Simulation summary

Formula & Symmetry & Functional & net magnetization [μ_B/atom] \\
\hline
Ba2AgTaO5 & I4/mmm & r²SCAN & 0.0 \\
tetragonal ZnV$_2$Si$_3$ & P4/mmm & r²SCAN & 0.0 \\
monoclinic BAsO$_4$ (boron arsenate) & Cc & r2SCAN+rVV10 & 0.0 \\
rhombohedral Ba$_2$AsI & R$\bar{3}$m & HSE & 0.0 \\